Calculated properties

## SrLaAg2Ga2 in P-3m1
HISS+SOC results
calculated band-gap energy: 0.00 eV

## CoAu2CuSn2 in Immm, +0.75% uniaxial strain along [100]
AM05 results
remark: not the ground state
density of electronic states g(E) within roughly 0.2 eV on either side of the Fermi level: 0.656 states/eV per atom
spin polarization near EF: -35.05 %
maximum local spin moment: 0.878 μB